compound; symmetry; method; remark; result
ScTiW2C3; Cm; DFT-r2SCAN; metallic, and in good metals electrons carry most of the heat; "K/G 1.52; longitudinal sound velocity 6.31 km/s; speed of sound (transverse waves) 3.73 km/s; average sound velocity 4.14 km/s; ΘD 538 K; κL,min 1.5 W/(m K)"
Nb7Mo; I4/mmm; DFT-r2SCAN; -; "minimum Nb–Mo interatomic distance 2.82 Å; NN Nb–Nb separation 2.82 Å"
MgNi2Cl6; C2/m; r²SCAN+U+rVV10; -; effective mass of electrons 6.80 m_0
antiperovskite Mg3BiN; -; DFT-r2SCAN; -; energy separation ΔE to the next valence band 0.00 eV
YAlC; Cmcm; r²SCAN+rVV10; -; "number of 4d electrons per yttrium atom in filled states 2.0; number of 3p electrons per aluminum atom in filled states 1.9; number of 2p electrons per carbon atom in filled states 3.5; centroid of the occupied C 2p PDOS (EF = 0) -2.97 eV"
Mg5Pt4Au; P4/mmm; DFT-r2SCAN; -; "ε2^inter(3 eV) 8.2; ε2^inter(5 eV) 4.3"
Ba2Mn2P2N; C2/m; DFT-r2SCAN; -; "average Ba Bader charge 1.33 e; average Mn Bader charge 0.93 e; average P Bader charge -1.46 e; average N Bader charge -1.60 e"
Mn2Pd3O8; C2/m; DFT-HSE06; -; largest magnitude of the magnetisation integrated over one Mn-centred atomic sphere 4.04 μB
Np3CmO8; R-3m; DFT-r2SCAN; -; site-projected magnetic moment of curium 6.42 μB
Na2TlBr5; Cmcm; DFT-HSE06; -; computed band gap 1.55 eV
calcium molybdate (CaMoO4); I41/amd; DFT-r2SCAN; -; "11 component of the elastic stiffness tensor in Voigt notation 151 GPa; 12 component of the elastic stiffness tensor in Voigt notation 34.0 GPa; 13 component of the elastic stiffness tensor in Voigt notation 46.9 GPa; 33 component of the elastic stiffness tensor in Voigt notation 159 GPa; 44 component of the elastic stiffness tensor in Voigt notation 25.8 GPa; 66 component of the elastic stiffness tensor in Voigt notation 10.7 GPa"
NaMgInCl6; P-31c; r²SCAN+rVV10; -; computed direct band gap 4.40 eV
Rh2Cu5; C2/c; DFT-r2SCAN; -; density of states at the Fermi level 0.84 per eV per atom
PtTe; R-3m; r²SCAN+rVV10; -; "11 component of the elastic stiffness tensor in Voigt notation 146 GPa; 12 component of the elastic stiffness tensor in Voigt notation 72.3 GPa; 13 component of the elastic stiffness tensor in Voigt notation 43.6 GPa; 33 component of the elastic stiffness tensor in Voigt notation 67.2 GPa; 44 component of the elastic stiffness tensor in Voigt notation 28.4 GPa; 14 component of the elastic stiffness tensor in Voigt notation 14.6 GPa"
Rb2U3O8(TeO3)2; P-1; DFT-r2SCAN; -; bulk modulus B0 29 GPa
Sr3Y3MgTe8; R-3m; r²SCAN+rVV10; -; "average Sr Bader charge 1.45 e; average Y Bader charge 1.83 e; average Mg Bader charge 1.65 e; average Te Bader charge -1.43 e"